First-principles data

- AlAu2In in R-3m, no. 166: r2SCAN meta-GGA electric field gradient V_zz at Au -15.8 ×10²¹ V/m², Au quadrupolar asymmetry parameter η_Q 0.00, Au quadrupolar coupling constant C_Q (absolute value) 209 MHz, max. NQR freq. (Au) 105 MHz
- CuLaPt2 in R-3m, no. 166: r2SCAN meta-GGA electric field gradient V_zz at Pt -27.4 ×10²¹ V/m², Pt quadrupolar asymmetry parameter η_Q 0.07
- Co4IrTi5 in P4/mmm, no. 123: r2SCAN meta-GGA electric field gradient V_zz at Ir -11.7 ×10²¹ V/m², Ir quadrupolar asymmetry parameter η_Q 0.00, Ir quadrupolar coupling constant C_Q (absolute value) 231 MHz, max. NQR freq. (Ir) 116 MHz
- Ge2PdPt in P-3m1, no. 164: r2SCAN meta-GGA electric field gradient V_zz at Pt -13.1 ×10²¹ V/m², Pt quadrupolar asymmetry parameter η_Q 0.00
- GaOsThY in Amm2, no. 38: r2SCAN meta-GGA electric field gradient V_zz at Os -34.8 ×10²¹ V/m², Os quadrupolar asymmetry parameter η_Q 0.19, Os quadrupolar coupling constant C_Q (absolute value) 724 MHz, max. NQR freq. (Os) 364 MHz
- Au2Hf2Mg in P4/mbm, no. 127: r2SCAN meta-GGA electric field gradient V_zz at Hf 17.6 ×10²¹ V/m², Hf quadrupolar asymmetry parameter η_Q 0.43
- CoO7P2 in P-1, no. 2: r²SCAN+U electric field gradient V_zz at Co 12.6 ×10²¹ V/m², Co quadrupolar asymmetry parameter η_Q 0.01, Co quadrupolar coupling constant C_Q (absolute value) 128 MHz, max. NQR freq. (Co) 27.5 MHz
- AsCaIr in P213, no. 198: r2SCAN meta-GGA electric field gradient V_zz at Ir 22.1 ×10²¹ V/m², Ir quadrupolar asymmetry parameter η_Q 0.00
- TiNi4Pt in P6/mmm: r2SCAN meta-GGA electric field gradient V_zz at Pt 16.1 ×10²¹ V/m², Pt quadrupolar asymmetry parameter η_Q 0.00
- Ba12InSr3 in P4/mmm, no. 123: r2SCAN meta-GGA electric field gradient V_zz at In 7.57 ×10²¹ V/m², In quadrupolar asymmetry parameter η_Q 0.00, In quadrupolar coupling constant C_Q (absolute value) 141 MHz, max. NQR freq. (In) 23.6 MHz
- Ir3SiY2 in R-3m, no. 166: r2SCAN meta-GGA electric field gradient V_zz at Ir 23.2 ×10²¹ V/m², Ir quadrupolar asymmetry parameter η_Q 0.89, Ir quadrupolar coupling constant C_Q (absolute value) 458 MHz, max. NQR freq. (Ir) 258 MHz
- PtIrTe6 in R-3: r²SCAN+rVV10 electric field gradient V_zz at Pt -2.60 ×10²¹ V/m², Pt quadrupolar asymmetry parameter η_Q 0.00, electric field gradient V_zz at Ir -3.40 ×10²¹ V/m², Ir quadrupolar asymmetry parameter η_Q 0.00, Ir quadrupolar coupling constant C_Q (absolute value) 67.2 MHz, max. NQR freq. (Ir) 33.6 MHz